Simulation summary

Compound  Symmetry  Case  Method  Quadrupole splitting (QS) at the Ir site [mm/s]  V_zz at the Ir nucleus [×10²¹ V/m²]  Electric field gradient asymmetry η at the iridium nucleus
MgIr4Zn2Ge  P4/mmm  193Ir Mössbauer spectrum  r2SCAN  -0.77  -4.47  0.86